Simulation summary

amorphous gallium zinc oxide with an atomic Ga:Zn ratio of 5:1, Ga atom (bonded to 4 O; 2.89 Å from the defect) at an O vacancy (charge +2; the missing O was bonded to 3 Ga; nearest metals Ga at 1.7 Å, Ga at 2.4 Å, Ga at 2.7 Å, Ga at 2.9 Å and Ga at 3.2 Å) by LAK on r2SCAN geometries (remark: such values missed their lab check; a learned potential made the glass) => NQCC C_Q for Ga-71 28.0 MHz
amorphous form of Ga2O3, Ga atom (bonded to 4 O; 2.85 Å from the defect) at interstitial H (charge -1; as H on metal; nearest metals Ga at 1.5 Å, Ga at 2.5 Å, Ga at 2.8 Å, Ga at 3.2 Å and Ga at 3.4 Å) by HSE06 on r2SCAN geometries (remark: such values missed their lab check; a learned potential made the glass; usually not the lowest form at this charge) => NQCC C_Q for Ga-71 33.3 MHz